First-principles data

| formula | symmetry | system | theory | remark | transverse ordinary magnetoresistance Δρ/ρ0 (three-axis mean, B × mean free path = 100 T·nm) [%] | transverse ordinary magnetoresistance Δρ/ρ0 (three-axis mean, B × mean free path = 1000 T·nm) [%] | three-axis-averaged longitudinal orbital magnetoresistance at Bλ = 100 T·nm [%] | three-axis-averaged longitudinal orbital magnetoresistance at Bλ = 1000 T·nm [%] |
|---|---|---|---|---|---|---|---|---|
| hexagonal LuIr3B2 | P6/mmm | relaxed using the r2SCAN functional | LAK + Boltzmann transport with a constant mean free path | not checked against measurements | 1.8 | 48 | 0.78 | 13 |
| hexagonal LuRu3B2 | P6/mmm | relaxed using the r2SCAN functional | HSE06 + Boltzmann transport with a constant mean free path | not checked against measurements | 1.0 | 30 | 0.44 | 13 |
| hexagonal Lu5Ir3 | P6_3/mcm | relaxed using the r2SCAN functional | HSE06 + Boltzmann transport with a constant mean free path | not checked against measurements | 3.6 | 74 | 2.0 | 26 |
| orthorhombic SrAuCd | Pnma | r2SCAN cell and atomic positions, with c > a > b | HSE06 + Boltzmann transport with a constant mean free path | not checked against measurements | 2.8 | 56 | 1.4 | 21 |
| cubic Ir3Sn7 | Im-3m | relaxed using the r2SCAN functional | r²SCAN + Boltzmann transport with a constant mean free path | not checked against measurements | 3.8 | 200 | 0.67 | 4.7 |
| CsCl-type MgPd | - | relaxed using the r2SCAN functional | LAK + Boltzmann transport with a constant mean free path | not checked against measurements; the lattice has imaginary phonons at 295 K in one or more functionals | 1.5 | 29 | 0.16 | 1.9 |
| trigonal IrTe2 | P-3m1 | relaxed using the r2SCAN functional | PBEsol + Boltzmann transport with a constant mean free path | not checked against measurements; without dispersion, so weakly bound layers or chains may lie too far apart | 0.72 | 25 | 0.61 | 27 |
| filled skutterudite BaPt4Ge12 | - | relaxed using the r2SCAN functional | PBEsol + Boltzmann transport with a constant mean free path | not checked against measurements | 5.3 | 110 | 2.6 | 36 |
| orthorhombic Lu2Pt | Pnma | r2SCAN cell and atomic positions, with c > a > b | r²SCAN + SOC + Boltzmann transport with a constant mean free path | not checked against measurements | 2.6 | 74 | 0.91 | 18 |
| CaZn2 | Imma | r2SCAN structure, axes a < b < c | PBEsol + Boltzmann transport with a constant mean free path | not checked against measurements | 2.8 | 60 | 1.8 | 28 |
| PbTaSe2 | P-6m2 | r2SCAN structure | r²SCAN + SOC + Boltzmann transport with a constant mean free path | not checked against measurements; the lattice has imaginary phonons at 295 K in one or more functionals | 0.96 | 20 | 0.30 | 3.3 |
| orthorhombic CaPtSi | Pnma | r2SCAN cell and atomic positions, with c > a > b | LAK + Boltzmann transport with a constant mean free path | not checked against measurements | 1.7 | 37 | 0.74 | 18 |
| cubic Li2AuSn | F-43m | relaxed using the r2SCAN functional | PBEsol + Boltzmann transport with a constant mean free path | not checked against measurements | 0.70 | 22 | 0.74 | 18 |
| KC8 | Fddd | r2SCAN structure, axes a < b < c | LAK + Boltzmann transport with a constant mean free path | not checked against measurements | 1.9 | 56 | 0.90 | 20 |
| cubic CaAu5 | F-43m | relaxed using the r2SCAN functional | HSE06 + Boltzmann transport with a constant mean free path | not checked against measurements | 2.0 | 43 | 1.4 | 29 |
| B20 RhGe | - | relaxed using the r2SCAN functional | HSE06 + Boltzmann transport with a constant mean free path | not checked against measurements | 1.9 | 140 | 0.38 | 10 |
| cubic Re3As7 | Im-3m | relaxed using the r2SCAN functional | r²SCAN + Boltzmann transport with a constant mean free path | not checked against measurements | 4.5 | 110 | 1.8 | 25 |
| tetragonal Y5Al3C4 | P4/mbm | relaxed using the r2SCAN functional | LAK + Boltzmann transport with a constant mean free path | not checked against measurements | 1.2 | 34 | 0.35 | 7.6 |
| LaPt | Cmcm | r2SCAN structure, axes a < c < b | r²SCAN + Boltzmann transport with a constant mean free path | not checked against measurements | 1.5 | 31 | 0.75 | 16 |
| tetragonal BaRhGe3 | I4mm | relaxed using the r2SCAN functional | r²SCAN + Boltzmann transport with a constant mean free path | not checked against measurements | 1.1 | 28 | 0.48 | 12 |
| hcp Sr | - | relaxed using the r2SCAN functional | LAK + Boltzmann transport with a constant mean free path | not checked against measurements | 3.5 | 87 | 1.5 | 31 |
| tetragonal CaPd2P2 | I4/mmm | relaxed using the r2SCAN functional | HSE06 + Boltzmann transport with a constant mean free path | not checked against measurements | 0.26 | 13 | 0.21 | 12 |
| orthorhombic TaPd2 | Immm | r2SCAN-relaxed structure, a < b < c | r²SCAN + Boltzmann transport with a constant mean free path | not checked against measurements | 0.46 | 17 | 0.41 | 13 |
| tetragonal SrCu2As2 | I4/mmm | relaxed using the r2SCAN functional | HSE06 + Boltzmann transport with a constant mean free path | not checked against measurements | 0.80 | 27 | 0.26 | 7.5 |
| hexagonal Y2Ni12P7 | P-6 | relaxed using the r2SCAN functional | r²SCAN + Boltzmann transport with a constant mean free path | not checked against measurements | 2.2 | 78 | 1.0 | 23 |
| Pb | Fm-3m | r2SCAN structure | r²SCAN + Boltzmann transport with a constant mean free path | not checked against measurements | 0.28 | 16 | 0.17 | 11 |
| cubic Li2AuGe | F-43m | relaxed using the r2SCAN functional | LAK + Boltzmann transport with a constant mean free path | not checked against measurements | 0.62 | 20 | 0.67 | 17 |
| tetragonal LaIr4B4 | P4_2/n | relaxed using the r2SCAN functional | r²SCAN + Boltzmann transport with a constant mean free path | not checked against measurements | 2.1 | 51 | 1.1 | 29 |
| NaTl-type LiCd | Fd-3m | r2SCAN structure | PBEsol + Boltzmann transport with a constant mean free path | not checked against measurements | 0.50 | 19 | 0.33 | 10 |
| skutterudite NiSb3 | - | relaxed using the r2SCAN functional | HSE06 + Boltzmann transport with a constant mean free path | not checked against measurements | 3.5 | 47 | 1.4 | 16 |
| orthorhombic ScCoB4 | Pbam | crystal structure from r2SCAN, cell edges c, a, b in order of increasing length | r²SCAN + Boltzmann transport with a constant mean free path | not checked against measurements | 1.3 | 42 | 0.53 | 15 |
| B2 LaMg | - | relaxed using the r2SCAN functional | r²SCAN + SOC + Boltzmann transport with a constant mean free path | not checked against measurements | 0.43 | 11 | 0.27 | 7.7 |